SrBaTi2O6 [P4/mmm]; CHGNet 0.3.0 (machine-learned potential); lowest optical phonon frequency at Γ (imaginary shown as negative): -190.2 cm-1
Cd4HgSe5 [No. 156], ordered P3m1 structure with 20% unlike-atom pairs; LDA; atomic volume: 27.7 Å³ per atom
Nb3V3SnGe [No. 25], -2.4% strain along the [010] axis, no transverse cell relaxation; PBE; mean NN distance: 2.511 Å; shortest Sn–neighbor distance in the first coordination shell: 2.799 Å; distance from tin to the furthest atom in its first coordination sphere: 2.867 Å
gamma-TiCu [No. 129], biaxially strained by +2.25% in the (001) plane; LAK; density of states within about 0.2 eV of the Fermi energy: 0.514 states/eV per atom; average Fermi velocity: 4.090 10⁵ m/s
CaMnTe2 [No. 12]; PBE; a: 7.511 Å; b: 4.304 Å; unit-cell edge length c: 7.496 Å; ρ: 5.097 g cm⁻³; mean NN distance: 2.994 Å; ∠(a, c) of the conventional cell: 109.7 deg
BC2N [No. 17], (010) biaxial strain, ε_∥ = -2.4%, ε_⊥ = 0; GW (G₀W₀@PBEsol); computed bandgap: 3.56 eV [lab value: unstrained BC2N (phase not stated): band gap 2.0 eV]
Ga3AlN4 [No. 6], ordered Pm structure with 33% unlike-atom pairs; PBEsol; ρ: 5.446 g cm⁻³; mean NN distance: 1.921 Å; a: 5.477 Å; b: 3.164 Å; unit-cell edge length c: 10.28 Å; ∠(a, c) of the conventional cell: 90.01 deg
Sn5MgO6 [P4mm], +0.75% biaxial strain in the (001) plane; LDA; directionally averaged hole effective mass (harmonic mean): 1.649 m_e; strain energy E_s: 1.038 meV atom⁻¹; mean in-plane stress (negative in compression): 1.257 GPa